Computed values

PBEsol predicts that grain boundary diffusion of Ta along the Σ5 (310)[001] symmetric tilt grain boundary in fcc Rh (remark: the same calculation in r2SCAN missed its lab check) has a migration barrier of the Ta_Rh–V_Rh complex in the [001] direction of 1.23 eV, a migration barrier of the Ta_Rh–V_Rh complex in the [1-30] direction of 1.37 eV, a Ta interstitial/interstitialcy migration energy, [001] direction of 0.72 eV and a Ta interstitial/interstitialcy migration energy, [1-30] direction of 0.90 eV.